First-principles data

| Compound | Space group | Theory | Result | experiment |
|---|---|---|---|---|
| tetragonal zirconium orthogermanate | I4$_1$/a, tetragonal | r2SCAN | ε$_∞$ 4.54; frequency of the lowest Γ-point optical mode 169 1/cm; maximum zone-center phonon frequency with LO-TO splitting 824 1/cm; mean wavenumber of the polar vibrational modes 261 1/cm | - |
| rutile magnesium difluoride | P4$_2$/mnm, tetragonal | r2SCAN | ε$_∞$ 1.95; frequency of the lowest Γ-point optical mode 85 1/cm; maximum zone-center phonon frequency with LO-TO splitting 623 1/cm | electronic permittivity = 1.91 (rutile) |
| trigonal magnesium zinc oxide (MgZnO$_2$) | P3m1, trigonal | HSE06 | ε$_∞$ 3.19; frequency of the lowest Γ-point optical mode 139 1/cm; maximum zone-center phonon frequency with LO-TO splitting 672 1/cm | - |
| hexagonal scandium gallium oxide (ScGaO$_3$) | P6$_3$cm, hexagonal | HSE06 | ε$_∞$ 3.88; frequency of the lowest Γ-point optical mode 116 1/cm; maximum zone-center phonon frequency with LO-TO splitting 744 1/cm | - |
| Sr4Cu2O7 | P21/c | HSE06 | ε$_∞$ 4.76; frequency of the lowest Γ-point optical mode 89 1/cm; maximum zone-center phonon frequency with LO-TO splitting 748 1/cm | - |
| orthorhombic bismuth titanium oxide (Bi$_2$TiO$_5$) | Cmc2$_1$, orthorhombic | PBE0 | ε$_∞$ 4.61; frequency of the lowest Γ-point optical mode 52 1/cm; maximum zone-center phonon frequency with LO-TO splitting 919 1/cm | - |
| monoclinic Bi$_4$Te$_5$S | Cm, monoclinic | r2SCAN | ε$_∞$ 22.05 | - |
| tetragonal copper zinc aluminum telluride (CuZn$_2$AlTe$_4$) | I$\bar{4}$2m, tetragonal | r2SCANh | ε$_∞$ 7.61; frequency of the lowest Γ-point optical mode 60 1/cm; maximum zone-center phonon frequency with LO-TO splitting 322 1/cm | - |
| monoclinic manganese gallium oxide (MnGa$_4$O$_8$) | C2/m, monoclinic | HSE06, on the structure from r2SCAN | ε$_∞$ 4.17 | - |
| trigonal disodium hexahydroxoplatinate | P$\bar{3}$, trigonal | r2SCAN | ε$_∞$ 3.02 | - |
| tetragonal mercury aluminum sulfide (HgAl$_2$S$_4$) | I$\bar{4}$, tetragonal | r2SCAN | ε$_∞$ 5.26; frequency of the lowest Γ-point optical mode 62 1/cm; maximum zone-center phonon frequency with LO-TO splitting 496 1/cm; mean wavenumber of the polar vibrational modes 89 1/cm | - |
| orthorhombic CdAlSbTe | Pca2$_1$, orthorhombic | r2SCAN | ε$_∞$ 8.71; frequency of the lowest Γ-point optical mode 35 1/cm; highest vibrational frequency 327 1/cm | - |